DFT results

Formula, Space group, Case, Functional, Remark, Result, experiment
intermetallic RhAu2Bi4, "C2/m, monoclinic", "V_Rh⁰ center, supercell of 28 atoms", LDA, -, density of states within about 0.4 eV of the Fermi level 0.479 states/eV per atom, -
ordered Cd0.2Zn0.8Se0.8Te0.2(11-20) surface, "R3m, rhombohedral", 6.1 Å thick film, r2SCAN+SOC, doubtful: it includes the strain energy of another functional's geometry, surface energy 0.33 J/m², -
La3Te2S, "P-3m1, trigonal", "La_i⁰ center, supercell of 24 atoms", vdW-DF-C09, -, density of states within about 0.4 eV of the Fermi level 0.603 states/eV per atom, -
copper iron aluminum oxide Cu2FeAlO4, "P-3m1, trigonal", "(10-10) surface plane, 12.2 Å thick film", PET-OMat-S (machine-learned potential), -, surface energy 0.82 J/m², -
α′-gallium(III) sulfide, "Cc, monoclinic", "Cd_Ga center (site 2 of 2), sublattice concentration 1/12", PET-OMat-S+D3(BJ) (machine-learned potential), -, substitution energy 1.31 eV, -
barium strontium iron oxide BaSr2FeO5, "Immm, orthorhombic", -, r2SCAN, -, largest spin moment on one atom 3.392 μB, -
intermetallic Bi2Pd, "Pa-3, cubic", "Sn_Bi center, sublattice concentration 1/16", r2SCAN, -, substitution energy -0.02 eV, -
NaO, Immm, -, GLLB-SC, -, computed band gap 5.12 eV, -
intermetallic BaAu8Cu4, "C2/m, monoclinic", "In_Au center (14-fold site), sublattice concentration 1/16", r2SCAN, -, substitution energy -0.13 eV, -
L12 TiIr3, "Pm-3m, cubic", "Sc_Ti center, sublattice concentration 1/8", r2SCAN, -, substitution energy 0.48 eV, -
RuCo2Ni2Al5, Amm2, "(010) surface, 6.0 Å film", r2SCAN, -, net magnetic moment 0.21 μB per atom, -
tantalum titanium oxide Ta2TiO6, "Cm, monoclinic", -, PBEsol, -, formation energy -2.88 eV per atom, -
Cs2FeNiC6N6, "Fm-3m, cubic", "V_N⁰ center, supercell of 32 atoms", HSE06, doubtful, computed widest gap near the Fermi level 1.317 eV, -
SnSi3, Pm, -, TASK, -, density of states within about 0.4 eV of the Fermi level 0.071 states/eV per atom, -
strontium scandium ruthenium oxide Sr2ScRuO6, "C2/m, monoclinic", "Sc_Sr⁰ center, pure-element reservoirs, 30-atom supercell", PBEsol, not the ground state, formation energy -0.56 eV, -
cubic CaSiO3 perovskite, Pm-3m, -, HISS, -, longitudinal speed of sound in a polycrystal 10.77 km/s; transverse speed of sound in a polycrystal 6.464 km/s; elastic Debye temperature 1025 K, "CaSiO3 (wollastonite, P-1): longitudinal speed of sound 7.48 km/s, transverse speed of sound 4.26 km/s, Debye temperature 594 K (from elastic constants)"